DFT results

r2SCAN gives orthorhombic Ag1 Cs2 F6 (space group Cmc2$_{1}$) (remark: the magnetic order is undecided) a net magnetic moment of 0.1 μB per atom.

r2SCAN predicts that orthorhombic Ca1 O6 Rh2 Y1 (space group Amm2) has a net magnetic moment of 0.0 μB per atom.

r2SCAN predicts that orthorhombic As1 Cu1 H1 O5 Pb1 (space group Pnma) has a net magnetic moment of 0.1 μB per atom.

r2SCAN+rVV10 predicts that RbPb2Ta3O10 (space group P4/mmm) has a net magnetic moment of 0.0 μB per atom.

r2SCAN+U gives monoclinic Co2 O9 Rh1 Sr3 (space group Cm) a net magnetic moment of 0.0 μB per atom.

PBE gives Ni2SeS (space group P-6m2) a net magnetic moment of 0.0 μB per atom.

r2SCAN predicts that orthorhombic Cu5 Lu1 S4 (space group Pmc2$_{1}$) has a net magnetic moment of 0.0 μB per atom.

r2SCAN predicts that tetragonal Cu1 K1 Mn1 Te2 (space group P4/nmm) has a net magnetic moment of 0.0 μB per atom.

r2SCAN+U gives monoclinic F4 Li1 Ni1 (space group P2) (remark: the magnetic order is undecided) a net magnetic moment of 0.0 μB per atom.

r2SCAN+U+rVV10 predicts that tetragonal Br1 Cl4 Cs2 Mn1 (space group P4/mmm) has a net magnetic moment of 0.0 μB per atom.

r2SCAN+rVV10 gives trigonal Ag3 Cl6 Fe1 (space group P$\bar{3}$1c) a net magnetic moment of 0.0 μB per atom.

r2SCAN+rVV10 predicts that Mn2CuAl (space group P4/nmm) has a net magnetic moment of 0.2 μB per atom.

r2SCAN+rVV10 gives tetragonal uranium oxide selenide (space group P4/nmm) a net magnetic moment of 0.7 μB per atom.

r2SCAN predicts that monoclinic Ba4 Fe4 O11 (space group Cm) has a net magnetic moment of 0.0 μB per atom.

r2SCAN+rVV10 predicts that tetragonal Br4 F2 Rb2 Ti1 (space group I4/mmm) has a net magnetic moment of 0.0 μB per atom.

r2SCAN predicts that AgAl(SeO4)2 (space group C2/m) has a net magnetic moment of 0.0 μB per atom.